crystal; case; theory; remark; result
pristine NiAl(110); ordered monolayer of the thiol C11H22S (R-SH → RS* + ½ H2, R = undec-10-enyl), 3.46 molecules per square nanometre, with 2 in the computational cell; BEEF-vdW on rev-vdW-DF2 geometries; not checked against measurements; "average reaction energy per adsorbate (uncoated surface and gas as reference, negative = favourable) -1.44 eV; work function Φ of the uncoated substrate 4.91 eV"
zincblende InP; C_P–C_P complex, charge +1, spin 1/2, about Cs symmetry, nucleus: P with 4 In at 2.54 to 2.60 Å, 2.56 Å from the atom with the most spin, mean of 2 alike; r2SCAN on HSE06 geometries; this charge is never the stable one; Voronoi atomic spin population ρ 0.049 electrons